Decohesion at a (111) layer of sulfur atoms substituting for iridium in iridium (No. 225) (3.91 S per nm² or 1 per 4 primitive cells of the plane, neutral cell, cut between atomic planes 2.22 Å apart) was studied in r2SCAN (remark: not checked against measurements), where its relaxed work of separation (both faces together) equals 3.43 J/m². magnesium and tin co-doped zinc blende AlN, 25 at.% Mg and 25 at.% Sn on the cation sublattice (stress-free, one quasi-random Al24Mg12Sn12N48 cell) was studied in r2SCAN+rVV10 (remark: not checked against measurements), where its energy relative to the wurtzite phase equals 28.6 meV per formula unit.